When a Ge dopant on an Al site in AlCuNiCo [F-43m] (1-in-8 replacement) is calculated with PBEsol+DMFT, the largest lasting magnetic moment of any d shell in the paramagnetic regime is 0.317 μ_B and the maximum equal-time d-shell moment is 1.396 μ_B.

When AlMnLa3S7 [P6_3] is calculated with PBEsol+DMFT (remark: not the ground state), the largest lasting magnetic moment of any d shell in the paramagnetic regime is 4.654 μ_B and the maximum equal-time d-shell moment is 4.691 μ_B.

We ran PBEsol+DMFT on a Pb dopant on a Ge site (site 1 of 2) in AlFe2Ge [Pm-3m] (1-in-8 replacement) and found that its largest lasting magnetic moment of any d shell in the paramagnetic regime is 0.350 μ_B and its maximum equal-time d-shell moment is 1.690 μ_B.

We ran PBEsol+DMFT on MnCo4Al5 [P4/mmm] and found that its largest lasting magnetic moment of any d shell in the paramagnetic regime is 2.209 μ_B and its maximum equal-time d-shell moment is 2.735 μ_B.

When a neutral vacancy on the Cu sublattice in rhombohedral perovskite CuLaO3 (40-atom simulation cell) is calculated with PBEsol+DMFT, the largest lasting magnetic moment of any d shell in the paramagnetic regime is 0.072 μ_B and the maximum equal-time d-shell moment is 0.937 μ_B.

We ran PBEsol+DMFT on MoZrTi2S8 [C2/m] and found that its largest lasting magnetic moment of any d shell in the paramagnetic regime is 1.083 μ_B and its maximum equal-time d-shell moment is 2.016 μ_B.

When NiSbO4 [I4_1md] is calculated with PBEsol+DMFT, the largest lasting magnetic moment of any d shell in the paramagnetic regime is 0.776 μ_B, the maximum equal-time d-shell moment is 1.398 μ_B and the quasiparticle mass enhancement factor m*/m_b is 3.036.

We ran PBEsol+DMFT on Al3Cr [I4/mmm] and found that its largest lasting magnetic moment of any d shell in the paramagnetic regime is 1.691 μ_B and its maximum equal-time d-shell moment is 2.504 μ_B.